DFT results

bare Cu(111), reaction Ru(tmm)(CO)3 → Ru(tmm)(CO)2* + CO* (Ru(tmm)(CO)3 = tricarbonyl(trimethylenemethane)ruthenium) at a full inhibitor layer of hexafluoroacetylacetone (enol) (bound by Hhfac → C5HO2F6* + ½ H2; 2.7 per nm²), less one molecule per cell,, 1.48 nm² cell by r2SCAN+rVV10 (remark: the inhibitors move aside, over an unknown barrier) -> d(Ru–C) of the reacting pair at the TS 2.67 Å, d(C–Cu) of the reacting pair at the TS 1.85 Å
bare Ru(0001), reaction Ru(tmm)(CO)3 → Ru(tmm)(CO)2* + CO* (Ru(tmm)(CO)3 = tricarbonyl(trimethylenemethane)ruthenium) at a full inhibitor layer of bis(dimethylamino)dimethylsilane (bound by SiMe2(NMe2)2 → SiC6H17N2* + ½ H2; 1.9 per nm²), 1.57 nm² cell by r2SCAN+rVV10 (remark: the inhibitors move aside, over an unknown barrier) -> shorter of the two Ru-C distances involved in the reaction at the transition state 1.87 Å, longer of the two Ru-C distances involved in the reaction at the transition state 2.56 Å, transition-state Ru–Ru separation at the reaction centre 2.76 Å